ωB97M-V//ωB97X-D3(BJ) predicts that gaseous B(NMe2) (name: (dimethylamido)boron) has a vertical ionization energy of 8.56 eV.
B2GP-PLYP-D3(BJ)//ωB97X-D3(BJ) predicts that gaseous GaH3(AsH3) (name: (arsine)trihydridogallium) (remark: not checked against measurements) has a vertical ionization energy of 10.23 eV, an adiabatic ionization energy of 9.12 eV, an adiabatic electron affinity (the anion is in loosely held pieces) of 0.40 eV and an anion vertical detachment energy (the anion is in loosely held pieces) of 2.50 eV.
CCSD(T)//ωB97X-D3(BJ) gives gaseous SnEt (name: ethyltin) (remark: not checked against measurements) a vertical ionization energy of 6.73 eV, an adiabatic ionization energy of 6.71 eV, a vertical electron affinity of 0.93 eV, an adiabatic electron affinity of 0.98 eV and an anion vertical detachment energy of 0.99 eV.
B2GP-PLYP-D3(BJ)//ωB97X-D3(BJ) gives gaseous Ge2H4 (name: digermene) a vertical ionization energy of 8.11 eV.
CCSD(T)//ωB97X-D3(BJ) predicts that gaseous BeO (name: beryllium monoxide) (remark: not checked against measurements) has a vertical ionization energy of 10.12 eV, an adiabatic ionization energy of 9.92 eV, a vertical electron affinity of 2.12 eV, an adiabatic electron affinity of 2.17 eV and an anion vertical detachment energy of 2.18 eV.
PBE0-D3(BJ)//ωB97X-D3(BJ) gives gaseous GaMe(nBu) (name: butyl(methyl)gallium) (remark: not checked against measurements) a vertical ionization energy of 6.65 eV, an adiabatic ionization energy of 5.54 eV, a vertical electron affinity of 0.44 eV, an adiabatic electron affinity of 0.95 eV and an anion vertical detachment energy of 1.23 eV.
r²SCAN-D4//ωB97X-D3(BJ) predicts that gaseous AsH2 (name: arsenic dihydride) (remark: not checked against measurements) has a vertical ionization energy of 9.66 eV, a vertical electron affinity of 1.14 eV, an adiabatic electron affinity of 1.16 eV and an anion vertical detachment energy of 1.15 eV.
B2GP-PLYP-D3(BJ)//ωB97X-D3(BJ) gives gaseous Si(OtBu)3 (name: tris(tert-butoxo)silicon) (remark: not checked against measurements) a vertical ionization energy of 6.81 eV, an adiabatic ionization energy of 5.26 eV, a vertical electron affinity of 0.13 eV, an adiabatic electron affinity of 1.16 eV and an anion vertical detachment energy of 2.04 eV.
PBE0-D3(BJ)//ωB97X-D3(BJ) predicts that gaseous AlF3(NHMe2) (name: (dimethylamine)trifluoroaluminium) (remark: not checked against measurements) has a vertical ionization energy of 11.90 eV and an adiabatic ionization energy (the cation is in loosely held pieces) of 9.53 eV.
ωB97M-V//ωB97X-D3(BJ) predicts that gaseous HfMeF (name: fluoro(methyl)hafnium) (remark: not checked against measurements; the spin-orbit correction may lower a closed shell slightly too much) has a vertical ionization energy of 7.21 eV, an adiabatic ionization energy of 7.00 eV, a vertical electron affinity of 0.42 eV and an adiabatic electron affinity of 0.51 eV.
r²SCAN-D4//ωB97X-D3(BJ) gives gaseous CoCl2(NCMe) (name: (acetonitrile)dichlorocobalt) (remark: not checked against measurements) a vertical ionization energy of 8.49 eV, an adiabatic ionization energy of 8.21 eV, a vertical electron affinity of 1.63 eV and an adiabatic electron affinity (the anion is in loosely held pieces) of 2.06 eV.
PBE0-D3(BJ)//ωB97X-D3(BJ) predicts that gaseous PbH3 (name: lead trihydride) (remark: not checked against measurements) has a vertical ionization energy of 8.34 eV, an adiabatic ionization energy of 7.47 eV, a vertical electron affinity of 1.53 eV, an adiabatic electron affinity of 2.14 eV and an anion vertical detachment energy of 2.57 eV.
r²SCAN-D4//ωB97X-D3(BJ) gives gaseous SnH3Et (name: ethyltrihydridotin) (remark: not checked against measurements) a vertical ionization energy of 9.69 eV and an adiabatic ionization energy (the cation is in loosely held pieces) of 8.41 eV.
B2GP-PLYP-D3(BJ)//ωB97X-D3(BJ) predicts that gaseous Mo(allyl)2 (name: bis(allyl)molybdenum) (remark: not checked against measurements; a ground state's spin is unsure) has a vertical ionization energy of 6.89 eV, an adiabatic ionization energy of 6.35 eV, a vertical electron affinity of 0.24 eV, an adiabatic electron affinity of 0.75 eV and an anion vertical detachment energy of 1.41 eV.
ωB97M-V//ωB97X-D3(BJ) gives gaseous TiF4(SMe2) (name: (dimethyl sulfide)tetrafluorotitanium) (remark: not checked against measurements) a vertical ionization energy of 10.06 eV, an adiabatic ionization energy (the cation is in loosely held pieces) of 8.85 eV, a vertical electron affinity of 0.56 eV, an adiabatic electron affinity of 1.51 eV and an anion vertical detachment energy of 2.33 eV.
ωB97M-V//ωB97X-D3(BJ) predicts that gaseous CoF(OH) (name: fluoro(hydroxo)cobalt) (remark: not checked against measurements; not a one-electron transition, so may not be a spectrum's first strong band) has a vertical ionization energy of 10.55 eV.